First-principles data

Crystal & Symmetry & System & Functional & Remark & Isotropic ¹⁸³W hyperfine coupling a [MHz] \\
\hline
monoclinic HfO2 & P21/c & Mg on Hf's site next to W on Hf's site, charge +1, spin 1/2, about C1 symmetry, nucleus: W with 7 O at 1.80 to 2.24 Å, part of the defect, 3.7 Å from the atom with the most spin & HSE & transition-metal guests' couplings missed their lab check; this charge is never the stable one; the PAW potential made test molecules' isotropic parts too large; the isotropic part lacks core polarization; in a test radical the isotropic part was over 25% off the all-electron value & -0.16 \\